Computed values

Task: estimate the PBEsol + Landauer transport result for Σ3 (111)[1-10] symmetric tilt grain boundary of CsCl-structured RuAl with substitutional Sn on Ru sites (solute coverage 3.24 atoms/nm²) (remark: the same calculation in r2SCAN missed its lab check on pure metals' clean boundaries; the solute hardly binds there; the solute's site lies off the boundary plane; may not be converged).
Answer: ΔRA relative to the clean boundary 0.25 fΩ m², specific resistance 1.75 fΩ m², R̄ 70.8 % and Landauer–Büttiker conductance per unit area 0.4047 ×10¹⁵ S/m²

Q: What does binary-encounter-Bethe (BEB) theory on G0W0 levels//ωB97X-D3(BJ) give for gaseous CH2NMe2 (name: dimethylaminomethyl radical) (remark: not checked against measurements)?
A: The total EI cross section (50 eV) is 10.9 Å², the total EI cross section (70 eV) is 11.5 Å², the total EI cross section (100 eV) is 11.2 Å², the total EI cross section (200 eV) is 8.82 Å², the total EI cross section (500 eV) is 5.15 Å² and the total EI cross section (1000 eV) is 3.11 Å².